First-principles data

Task: estimate the LAK on r2SCAN geometries result for an O atom (bonded to 2 In, 1 Ga and 1 Zn; 2.61 Å from the defect) at an O vacancy holding one H (charge -1; as H on metal; the missing O was bonded to 2 In and 2 Zn; nearest metals In at 1.7 Å, Zn at 1.8 Å, In at 2.1 Å, Zn at 2.3 Å and Ga at 3.4 Å) in InGaZnO₄ (amorphous, low density, 5.24 g/cm³) (remark: such values missed their lab check; a learned potential made the glass; it may ionize in a larger cell; metals trap two of the electrons, and in HSE06 such forms are almost never as stable as charge +1).
Answer: ¹⁷O quadrupole coupling C_Q (eQV_zz/h) -3.07 MHz

Task: estimate the r²SCAN result for an O atom (bonded to 1 In and 3 Zn; 3.20 Å from the defect) at an O vacancy (charge +2; the missing O was bonded to 4 Zn; nearest metals Zn at 2.0 Å, Zn at 2.1 Å, Zn at 2.2 Å, Zn at 2.8 Å and Zn at 3.3 Å) in amorphous In-Ga-Zn-O (In:Ga:Zn = 1:1:4) (remark: such values missed their lab check; a learned potential made the glass).
Answer: ¹⁷O quadrupole coupling C_Q (eQV_zz/h) 3.98 MHz and ηQ 0.64

Task: estimate the r²SCAN result for an O atom (bonded to 1 In, 1 Ga and 2 Zn; 2.99 Å from the defect) at an O vacancy holding one H (charge -1; as H on metal; the missing O was bonded to 3 In and 1 Ga; nearest metals Ga at 1.7 Å, In at 2.4 Å, In at 2.6 Å, In at 2.9 Å and In at 3.4 Å) in amorphous In-Ga-Zn-O (In:Ga:Zn = 3:1:1) (remark: such values missed their lab check; a learned potential made the glass; it may ionize in a larger cell; metals trap two of the electrons, and in HSE06 such forms are almost never as stable as charge +1; includes a lasting rearrangement of the glass).
Answer: ¹⁷O quadrupole coupling C_Q (eQV_zz/h) -2.63 MHz and ηQ 0.28

Task: estimate the HSE06 on r2SCAN geometries result for an O atom (bonded to 2 In and 1 Ga; to 2 In and 2 Ga without the defect; 3.71 Å from the defect) at an O vacancy holding one H (charge -1; as H on metal; the missing O was bonded to 2 In and 1 Ga; nearest metals Ga at 1.5 Å, In at 2.0 Å, In at 2.4 Å, Ga at 3.0 Å and Ga at 3.4 Å) in indium gallium oxide (amorphous, 1 In per 2 Ga) (remark: such values missed their lab check; a learned potential made the glass; metals trap two of the electrons, and in HSE06 such forms are almost never as stable as charge +1).
Answer: ¹⁷O quadrupole coupling C_Q (eQV_zz/h) 4.75 MHz

Task: estimate the LAK on r2SCAN geometries result for an O atom (bonded to 2 Ga and 1 Zn; 2.03 Å from the defect) at an O vacancy (charge +2; the missing O was bonded to 1 Ga and 2 Zn; nearest metals Ga at 1.8 Å, Zn at 2.6 Å, Zn at 3.0 Å, Zn at 3.3 Å and Zn at 3.5 Å) in amorphous In-Ga-Zn-O (In:Ga:Zn = 1:3:6) (remark: such values missed their lab check; a learned potential made the glass; includes a lasting rearrangement of the glass).
Answer: ¹⁷O quadrupole coupling C_Q (eQV_zz/h) -5.13 MHz

Task: estimate the HSE06 on r2SCAN geometries result for an O atom (bonded to 1 In, 1 Ga and 1 Zn; 3.14 Å from the defect) at an O vacancy holding one H (charge +1; as H on metal; the missing O was bonded to 1 In and 2 Ga; nearest metals Ga at 1.9 Å, Ga at 1.9 Å, In at 2.7 Å, Zn at 3.4 Å and In at 3.5 Å) in amorphous In-Ga-Zn-O (In:Ga:Zn = 1:3:2) (remark: such values missed their lab check; a learned potential made the glass).
Answer: ¹⁷O quadrupole coupling C_Q (eQV_zz/h) 5.82 MHz

Task: estimate the LAK on r2SCAN geometries result for an O atom (bonded to 3 In and 1 Zn at 2.12 to 2.25 Å) in amorphous In-Ga-Zn-O (In:Ga:Zn = 2:2:1) (pristine, quenched model 8) (remark: such values missed their lab check; a learned potential made the glass).
Answer: ¹⁷O quadrupole coupling C_Q (eQV_zz/h) 2.27 MHz